Computed values

[r2SCAN+rVV10] slab of Pca2_1 Hf0.5Zr0.5O2(111) in contact on both sides with the (111) surface of short-circuited iridium electrodes, 6 cation planes thick, ordered alloy, fcc Ir strained to fit the film, abrupt single-domain model, polarization counted from cubic fluorite, with 1/2 H added for each outermost cation at its top interface, polarized toward the top interface, at the interface that the polarization points toward (remark: not checked against measurements): areal number density of film H to electrode Ir contacts = 4.4 per nm², minimum distance between H in the film and Ir in the electrode = 1.60 angstrom, average H(film)–Ir(electrode) bond length = 1.61 angstrom, areal number density of film O to electrode Ir contacts = 6.6 per nm², minimum distance between O in the film and Ir in the electrode = 2.07 angstrom, average O(film)–Ir(electrode) bond length = 2.13 angstrom